Bi12SiO20(110) (I23)/B(11-20) (R-3m) stack | r2SCAN+rVV10 | separation work 2.48 J m⁻² | minimum atom–atom distance between film and substrate 1.42 angstrom | potential step due to the interface dipole -0.799 eV
SnO(001) (P4/nmm)/MoS2(0001) (P63/mmc) stack | r2SCAN+rVV10 | separation work 0.288 J m⁻² | minimum atom–atom distance between film and substrate 3.74 angstrom | potential step due to the interface dipole -0.332 eV